DFT results

| Compound | Space group | Theory | Result |
|---|---|---|---|
| monoclinic Na2SrGeSb2(PO4)6 | C2/c | DFT-r2SCAN | shear modulus 37 GPa; Young's modulus of elasticity 90 GPa |
| rhombohedral AgCr2Se4 | R-3m | DFT-r2SCAN | shear modulus 13 GPa; Young's modulus of elasticity 35 GPa |
| hexagonal BaPbSi3O9 | P-6c2 | DFT-r2SCAN | shear modulus 42 GPa; Young's modulus of elasticity 111 GPa |
| cubic Rh4Zr3Te4 | P-43m | r2SCAN+rVV10 | shear modulus 47 GPa; Young's modulus of elasticity 124 GPa |
| rhombohedral Cu3S2 | R32 | DFT-r2SCAN | shear modulus 26 GPa; Young's modulus of elasticity 72 GPa |
| tetragonal Bi2Ge4O11 | P4_2/m | DFT-r2SCAN | shear modulus 11 GPa; Young's modulus of elasticity 30 GPa |
| orthorhombic CuZn2Al | Pmm2 | DFT-r2SCAN | shear modulus 41 GPa; Young's modulus of elasticity 111 GPa |
| tetragonal Hf17Te18 | P4mm | r2SCAN+D3 | shear modulus 37 GPa; Young's modulus of elasticity 89 GPa |
| cubic MnFe3N4 | P-43m | DFT-r2SCAN | shear modulus 54 GPa; Young's modulus of elasticity 146 GPa |
| rhombohedral Y6Ta5C11 | R-3m | DFT-r2SCAN | shear modulus 152 GPa; Young's modulus of elasticity 366 GPa |
| NaLiTlMgSbSe4 | R3m | DFT-r2SCAN | shear modulus 20 GPa; Young's modulus of elasticity 51 GPa |
| Zr3Ta3C | Fd-3m | DFT-PBEsol | shear modulus 46 GPa; Young's modulus of elasticity 127 GPa |
| CsAgTe | Pmma | DFT-r2SCAN | shear modulus 6 GPa; Young's modulus of elasticity 16 GPa |
| trigonal BaAl2O4 | P-31m | DFT-r2SCAN | shear modulus 45 GPa; Young's modulus of elasticity 117 GPa |
| rhombohedral UNF3 | R-3c | r2SCAN+rVV10 | shear modulus 77 GPa; Young's modulus of elasticity 183 GPa |
| orthorhombic PdSiS | Pca2_1 | r2SCAN+rVV10 | shear modulus 70 GPa; Young's modulus of elasticity 178 GPa |
| trigonal ScTi6C3O6 | P-31m | DFT-r2SCAN | shear modulus 126 GPa; Young's modulus of elasticity 305 GPa |
| NiPt2Al3 | P-3m1 | DFT-r2SCAN | shear modulus 46 GPa; Young's modulus of elasticity 126 GPa |
| VO2F | P3121 | r2SCAN+U | shear modulus 67 GPa; Young's modulus of elasticity 137 GPa |
| AgCu9Be5Si5Te20 | I-4 | r2SCAN+rVV10 | shear modulus 32 GPa |
| monoclinic LiZn2AlS4 | Pc | DFT-r2SCAN | shear modulus 29 GPa; Young's modulus of elasticity 76 GPa |
| trigonal K4Li2Ba3Mg3H18 | P-3m1 | DFT-r2SCAN | shear modulus 18 GPa; Young's modulus of elasticity 44 GPa |
| Zr3Al4C6 | R-3m | DFT-r2SCAN | shear modulus 143 GPa; Young's modulus of elasticity 346 GPa |
| TaSiP | P4/nmm | DFT-r2SCAN | shear modulus 116 GPa; Young's modulus of elasticity 288 GPa |
| cubic Mg26BeO27 | Fm-3m | r2SCAN+rVV10 | shear modulus 135 GPa; Young's modulus of elasticity 321 GPa |
| Al3VO6 | C2/c | r2SCAN+U | shear modulus 92 GPa; Young's modulus of elasticity 239 GPa |
| tetragonal MoSn3 | P4_2/mnm | DFT-PBEsol | shear modulus 43 GPa; Young's modulus of elasticity 112 GPa |
| triclinic Nd16C2O23 | P1 | DFT-r2SCAN | shear modulus 48 GPa; Young's modulus of elasticity 128 GPa |
| orthorhombic RbTaMoSeS3 | Pmm2 | r2SCAN+rVV10 | shear modulus 28 GPa; Young's modulus of elasticity 72 GPa |
| triclinic SrHf7O15 | P-1 | DFT-r2SCAN | shear modulus 78 GPa; Young's modulus of elasticity 202 GPa |
| Ag2NiFeSe4 | I-4 | r2SCAN+rVV10 | shear modulus 11 GPa; Young's modulus of elasticity 32 GPa |
| tetragonal Na2Zn2O3 | P4_32_12 | DFT-r2SCAN | shear modulus 33 GPa; Young's modulus of elasticity 87 GPa |